Simulation summary

We ran LAK on r2SCAN geometries on an O atom (bonded to 3 In and 1 Ga; 3.28 Å from the defect) at an O vacancy holding one H (charge -1; as H on metal; the missing O was bonded to 2 In and 1 Ga; nearest metals In at 1.4 Å, In at 1.9 Å, Ga at 2.2 Å, In at 3.4 Å and In at 3.4 Å) in a-InGaO (In:Ga = 2:1) (remark: such values missed their lab check; a learned potential made the glass; metals trap two of the electrons, and in HSE06 such forms are almost never as stable as charge +1) and found that its ¹⁷O quadrupolar coupling constant C_Q is 2.39 MHz.
We ran HSE06 on r2SCAN geometries on an O atom (bonded to 1 In, 1 Ga and 2 Zn; 3.41 Å from the defect) at an O vacancy holding two H (charge +2; as one H on metal and a hydroxyl; the missing O was bonded to 1 In, 2 Ga and 1 Zn; nearest metals Zn at 1.8 Å, In at 2.0 Å, Ga at 2.4 Å, Ga at 2.8 Å and Ga at 3.2 Å) in amorphous InGaZnO_x (In/Ga/Zn molar ratio 1/2/1) (remark: such values missed their lab check; a learned potential made the glass; includes a lasting rearrangement of the glass) and found that its ¹⁷O quadrupolar coupling constant C_Q is 3.56 MHz.
When an O atom (neighbours Ga at 1.82 Å (which has 4 O), In at 2.13 Å (5 O), In at 2.34 Å (6 O); 3.25 Å from the defect) at an O vacancy holding two H (charge 0; as two H on metals; the missing O was bonded to 2 In and 1 Ga; nearest metals Ga at 1.9 Å, In at 2.1 Å, In at 2.2 Å, Ga at 3.6 Å and In at 3.7 Å) in amorphous In-Ga oxide (In:Ga = 1:1) is calculated with LAK on r2SCAN geometries (remark: such values missed their lab check; a learned potential made the glass; the sign means little, as η is near 1), the ¹⁷O quadrupolar coupling constant C_Q is -3.64 MHz and the electric-field-gradient (EFG) asymmetry η is 0.93.
We ran r2SCAN with semicore states on an O atom (bonded to 3 In at 2.07 to 2.18 Å) in amorphous InGaZnO4 (non-defective cell, melt-quench realization 2) (remark: such values missed their lab check; a learned potential made the glass) and found that its ¹⁷O quadrupolar coupling constant C_Q is 6.20 MHz.
When an O atom (bonded to 1 In, 1 Ga and 2 Zn; 3.37 Å from the defect) at interstitial H (charge -1; as a hydroxyl; nearest metals Ga at 2.3 Å, Zn at 2.5 Å, In at 2.7 Å, In at 2.8 Å and Zn at 2.8 Å) in amorphous InGaZnO_x (In/Ga/Zn molar ratio 2/1/1) is calculated with r2SCAN (remark: such values missed their lab check; a learned potential made the glass; it may ionize in a larger cell; metals trap two of the electrons, and in HSE06 such forms are almost never as stable as charge +1; includes a lasting rearrangement of the glass; the sign means little, as η is near 1), the ¹⁷O quadrupolar coupling constant C_Q is 0.99 MHz and the electric-field-gradient (EFG) asymmetry η is 0.92.
We ran LAK on r2SCAN geometries on an O atom (bonded to 3 In and 1 Zn at 2.09 to 2.19 Å) in amorphous InGaZnO_x (In/Ga/Zn molar ratio 2/2/1) (non-defective cell, melt-quench realization 6) (remark: such values missed their lab check; a learned potential made the glass) and found that its ¹⁷O quadrupolar coupling constant C_Q is 2.12 MHz.
When an O atom (bonded to 1 In, 1 Ga and 2 Zn; to 1 In, 1 Ga and 1 Zn without the defect; 2.77 Å from the defect) at an O vacancy holding two H (charge +2; as one H on metal and a hydroxyl; the missing O was bonded to 1 In and 3 Zn; nearest metals Zn at 1.9 Å, Zn at 2.0 Å, Zn at 2.4 Å, In at 2.6 Å and Ga at 3.1 Å) in amorphous InGaZnO_x (In/Ga/Zn molar ratio 1/1/4) is calculated with HSE06 on r2SCAN geometries (remark: such values missed their lab check; a learned potential made the glass), the ¹⁷O quadrupolar coupling constant C_Q is -2.79 MHz.
We ran HSE06 on r2SCAN geometries on an O atom (bonded to 1 Ga and 3 Zn; 2.67 Å from the defect) at an O vacancy (charge +2; the missing O was bonded to 1 Ga and 3 Zn; nearest metals Zn at 2.2 Å, Ga at 2.5 Å, Zn at 2.6 Å, Zn at 2.7 Å and Zn at 3.4 Å) in amorphous In-Ga-Zn oxide (In:Ga:Zn = 1:3:6) (remark: such values missed their lab check; a learned potential made the glass) and found that its ¹⁷O quadrupolar coupling constant C_Q is 3.63 MHz.
We ran LAK on r2SCAN geometries on an O atom (bonded to 3 In and 1 Ga; 2.67 Å from the defect) at interstitial H (charge +1; as a hydroxyl; nearest metals In at 2.5 Å, In at 2.7 Å, Ga at 2.7 Å, In at 2.8 Å and In at 2.9 Å) in amorphous In-Ga-Zn oxide (In:Ga:Zn = 10:1:1) (remark: such values missed their lab check; a learned potential made the glass; includes a lasting rearrangement of the glass) and found that its ¹⁷O quadrupolar coupling constant C_Q is -1.91 MHz.
When an O atom (bonded to 2 Ga and 2 Zn at 1.90 to 2.12 Å) in a-GaZnO (Ga:Zn = 5:1) (non-defective cell, melt-quench realization 1) is calculated with r2SCAN (remark: such values missed their lab check; a learned potential made the glass), the ¹⁷O quadrupolar coupling constant C_Q is 2.40 MHz and the electric-field-gradient (EFG) asymmetry η is 0.44.
When an O atom (bonded to 4 In at 2.11 to 2.36 Å) in amorphous InGaZnO_x (In/Ga/Zn molar ratio 3/1/1) (non-defective cell, melt-quench realization 1) is calculated with r2SCAN (remark: such values missed their lab check; a learned potential made the glass), the ¹⁷O quadrupolar coupling constant C_Q is 2.90 MHz and the electric-field-gradient (EFG) asymmetry η is 0.54.
We ran r2SCAN with semicore states on an O atom (bonded to 2 In and 2 Ga at 1.88 to 2.56 Å) in amorphous In-Ga-Zn oxide (In:Ga:Zn = 2:1:2) (defect-free, quenched sample 1) (remark: such values missed their lab check; a learned potential made the glass) and found that its ¹⁷O quadrupolar coupling constant C_Q is 4.17 MHz.
We ran r2SCAN on an O atom (bonded to 1 In and 3 Zn at 1.96 to 2.30 Å) in a-InZnO (In:Zn = 1:2) (non-defective cell, melt-quench realization 2) (remark: such values missed their lab check; a learned potential made the glass) and found that its ¹⁷O quadrupolar coupling constant C_Q is 4.77 MHz and its electric-field-gradient (EFG) asymmetry η is 0.62.
When an O atom (bonded to 2 In and 1 Ga; 3.53 Å from the defect) at an O vacancy holding two H (charge +2; as one H on metal and a hydroxyl; the missing O was bonded to 4 In; nearest metals In at 2.0 Å, In at 2.2 Å, In at 2.3 Å, In at 2.5 Å and Ga at 3.5 Å) in amorphous In-Ga-Zn oxide (In:Ga:Zn = 3:1:2) is calculated with HSE06 on r2SCAN geometries (remark: such values missed their lab check; a learned potential made the glass; includes a lasting rearrangement of the glass), the ¹⁷O quadrupolar coupling constant C_Q is 5.42 MHz.
When an O atom (bonded to 3 Ga; 2.45 Å from the defect) at an O vacancy holding one H (charge -1; as H on metal; the missing O was bonded to 3 Ga; nearest metals Ga at 1.7 Å, Ga at 1.9 Å, Ga at 2.3 Å, Ga at 3.4 Å and Ga at 3.6 Å) in amorphous Ga2O3 is calculated with r2SCAN (remark: such values missed their lab check; a learned potential made the glass; metals trap two of the electrons, and in HSE06 such forms are almost never as stable as charge +1), the ¹⁷O quadrupolar coupling constant C_Q is 5.97 MHz and the electric-field-gradient (EFG) asymmetry η is 0.36.
We ran r2SCAN on an O atom (bonded to 3 In and 1 Ga; 3.47 Å from the defect) at an O vacancy (charge +2; the missing O was bonded to 2 In and 2 Zn; nearest metals Zn at 2.3 Å, In at 2.5 Å, Zn at 2.6 Å, In at 3.1 Å and In at 3.3 Å) in amorphous InGaZnO_x (In/Ga/Zn molar ratio 4/2/3) (remark: such values missed their lab check; a learned potential made the glass) and found that its ¹⁷O quadrupolar coupling constant C_Q is -3.16 MHz and its electric-field-gradient (EFG) asymmetry η is 0.40.
When an O atom (bonded to 1 In and 2 Ga at 1.84 to 2.17 Å) (the higher in coupling of 2 such) in amorphous In-Ga oxide (In:Ga = 1:2) (defect-free, quenched sample 1) is calculated with r2SCAN with semicore states (remark: such values missed their lab check; a learned potential made the glass), the ¹⁷O quadrupolar coupling constant C_Q is 4.38 MHz.
We ran LAK on r2SCAN geometries on an O atom (bonded to 1 In, 1 Ga and 1 Zn; to 1 In, 1 Ga and 2 Zn without the defect; 3.96 Å from the defect) at interstitial H (charge -1; as H on metal; nearest metals Ga at 1.6 Å, Ga at 1.7 Å, Ga at 2.9 Å, Ga at 3.1 Å and Ga at 3.2 Å) in amorphous InGaZnO_x (In/Ga/Zn molar ratio 1/4/1) (remark: such values missed their lab check; a learned potential made the glass; usually not the lowest form at this charge) and found that its ¹⁷O quadrupolar coupling constant C_Q is 6.13 MHz.
When an O atom (bonded to 2 In and 2 Zn; 2.61 Å from the defect) at an O vacancy (charge +2; the missing O was bonded to 1 In and 3 Zn; nearest metals Zn at 2.3 Å, Zn at 2.3 Å, Zn at 2.5 Å, In at 2.5 Å and Zn at 3.0 Å) in amorphous In-Zn oxide (In:Zn = 1:1) is calculated with HSE06 on r2SCAN geometries (remark: such values missed their lab check; a learned potential made the glass), the ¹⁷O quadrupolar coupling constant C_Q is 3.16 MHz.
We ran r2SCAN on an O atom (bonded to 3 In and 1 Ga; 2.97 Å from the defect) at interstitial H (charge -1; as a hydroxyl; nearest metals Ga at 2.4 Å, Ga at 2.5 Å, In at 2.7 Å, Ga at 2.8 Å and In at 3.0 Å) in a-InGaO (In:Ga = 3:1) (remark: such values missed their lab check; a learned potential made the glass; it may ionize in a larger cell; metals trap two of the electrons, and in HSE06 such forms are almost never as stable as charge +1; includes a lasting rearrangement of the glass) and found that its ¹⁷O quadrupolar coupling constant C_Q is -2.72 MHz and its electric-field-gradient (EFG) asymmetry η is 0.79.
When an O atom (bonded to 3 In at 2.08 to 2.20 Å) (the lower in coupling of 2 such) in amorphous In2O3 (non-defective cell, melt-quench realization 1) is calculated with LAK on r2SCAN geometries (remark: such values missed their lab check; a learned potential made the glass), the ¹⁷O quadrupolar coupling constant C_Q is 2.50 MHz.